Simulation summary

Fe₆Al₂B [P6̄2m, #189] by r2SCAN => density of states within about 0.4 eV of the Fermi level 0.499 states/eV per atom, spin polarisation near the Fermi level -52.58 %, largest spin moment on one atom 2.626 μB